Computed values

DFT (r2SCAN) predicts that the Σ = 27 (115) copper grain boundary has an excess volume of 0.174 Å and a specific resistance of 0.082 fΩ m².

DFT (r2SCAN) gives the S-doped Cu Σ13(510) GB (interstitial site 1) an excess volume of 0.733 Å and a specific resistance of 0.47 fΩ m².

DFT (r2SCAN) predicts that a Σ = 5 (100) twist boundary in copper with oxygen replacing the most compressed host atom has an excess volume of 0.666 Å and a specific resistance of 0.502 fΩ m².

DFT (r2SCAN) gives a Σ11(332) grain boundary in Mo with S for its roomy atom and C for its tight atom an excess volume of 1.16 Å and a specific resistance of 1.283 fΩ m².

DFT (r2SCAN) predicts that the Ir Σ5(310) GB with B_i (site 1) + N_i (site 2) has an excess volume of 0.706 Å and a specific resistance of 0.763 fΩ m².

DFT (r2SCAN) predicts that a Σ7(123) grain boundary in Mo with P at interstitial site 1 has an excess volume of 0.729 Å and a specific resistance of 1.011 fΩ m².

DFT (r2SCAN) gives the Ru (101̄2) grain boundary with C at interstitial site 2 an excess volume of 0.361 Å and a specific resistance of 0.613 fΩ m².

DFT (r2SCAN) gives Ir Σ11(113) with P_i at GB site 1 an excess volume of 0.993 Å and a specific resistance of 0.659 fΩ m².

DFT (r2SCAN) gives the S-doped W Σ13(510) GB (interstitial site 1) an excess volume of 0.567 Å and a specific resistance of 1.406 fΩ m².

DFT (r2SCAN) gives a Σ5(310) grain boundary in Co with P in hole 2 and B for its roomy atom an excess volume of 0.840 Å and a specific resistance of 1.071 fΩ m².

DFT (r2SCAN) gives a Σ3(111) grain boundary in Rh with P for its roomy atom and Si for its tight atom, in a 2-fold cell an excess volume of 1.79 Å and a specific resistance of 1.158 fΩ m².

DFT (r2SCAN) gives the O-decorated Σ3(111) boundary in Mo (interstitial position 3, 2× supercell) an excess volume of 0.480 Å and a specific resistance of 0.936 fΩ m².

DFT (r2SCAN) predicts that Rh Σ11(113) GB + C_i (site 1) + H_i (site 2) has an excess volume of 0.692 Å and a specific resistance of 0.511 fΩ m².

DFT (r2SCAN) predicts that a Ru (112̄3) grain boundary with S at interstitial site 2 and substitutional Cl at the tight site has an excess volume of 1.23 Å and a specific resistance of 1.023 fΩ m².

DFT (r2SCAN) predicts that a (112̄3) GB in Ru containing O and S interstitials (sites 1 and 2, respectively), a vacancy at the open site and O substituting for Ru at the compressed site has an excess volume of 1.56 Å and a specific resistance of 1.236 fΩ m².

DFT (r2SCAN) gives a (101̄1) grain boundary in Ru with N at interstitial site 1, in a 2-fold supercell an excess volume of 0.268 Å and a specific resistance of 0.577 fΩ m².